NbBO₄ (100) on top of CuInS₂ (101)
functional: r2SCAN+rVV10 with HSE06 band edges
VBO (NbBO₄ − CuInS₂): -2.88 eV
CBO (NbBO₄ − CuInS₂): 0.231 eV